DFT results

Task: estimate the HSE06 result for β-SeO2 (Pmc21).
Answer: theoretical band gap 5.20 eV

Task: estimate the r²SCAN result for K$_2$MnSe$_2$ (Ibam).
Answer: theoretical band gap 2.61 eV

Q: What does HSE06 give for Y$_7$Cu$_3$Te$_{12}$ (P1)?
A: The theoretical band gap is 1.00 eV.

Task: estimate the DD-r2SCANH with spin-orbit coupling result for Ca$_2$Ge$_3$O$_8$ (C2/m).
Answer: theoretical band gap 6.55 eV